Simulation summary

Calculations on the Hf_Ta defect in KTaO₃ [C2/m] (1-in-6 replacement) with PET-OMat-S (machine-learned potential) yield an energy of substitution of 0.29 eV. Calculations on Ge substituting for Si (site 2 of 3) in VNi2Si3 [R3m] (1 in 12) with HSE06 hybrid DFT yield an energy of substitution of 0.45 eV. With r2SCAN meta-GGA, we obtain for the Ge_Nb defect in cubic BaNbO₃ (1-in-8 replacement) (remark: doubtful) an energy of substitution of 4.37 eV. With optB88-vdW, we obtain for the Sn_Al defect in Fe₄AlSi₃ [P4/mmm] (1-in-4 replacement) (remark: doubtful: it includes the strain energy of another functional's geometry) an energy of substitution of 2.88 eV.